First-principles data

compound & space group & system & method & remark & result \\
\hline
trigonal SnZnS$_2$ & P3m1, No. 156 & - & B1WC & doubtful & calculated smallest direct gap 0.935 eV \\
rhombohedral MgCoNi$_3$O$_8$ & R-3m, No. 166 & biaxially strained by -1.5% in the (11-20) plane & r2SCAN meta-GGA & - & density of states within about 0.4 eV of the Fermi level 0.636 states/eV per atom; energy relative to the unstrained cell 3.466 meV/atom; mean in-plane stress, positive in tension -3.791 GPa \\